{"formula": "Ag₆Ba₂S₅", "sg": "#2", "case": "element: Ag, temperature: 600, vacancies: 0", "xc": "PET-MAD corrected by r²SCAN+rVV10, by classical dynamics", "log₁₀ of the 600 K Ag self-diffusivity D* (defect-free lattice, may be an upper limit) [log₁₀ of cm²/s]": -5.25, "log10 partial ionic conductivity of silver at 600 K with no defects introduced (DFT-corrected force-field MD, value or upper bound) [S/cm]": -0.28, "Arrhenius activation energy of silver diffusivity in the pristine bulk crystal from MD simulations using a DFT-corrected machine-learning potential [eV]": 0.17}
{"formula": "PtAgKCl₆", "sg": "#146", "case": "element: Ag, temperature: 600, vacancies: 0", "xc": "PET-MAD corrected by r²SCAN+rVV10, by classical dynamics", "remark": "an upper limit", "log₁₀ of the 600 K Ag self-diffusivity D* (defect-free lattice, may be an upper limit) [log₁₀ of cm²/s]": -7.82, "log10 partial ionic conductivity of silver at 600 K with no defects introduced (DFT-corrected force-field MD, value or upper bound) [S/cm]": -3.69}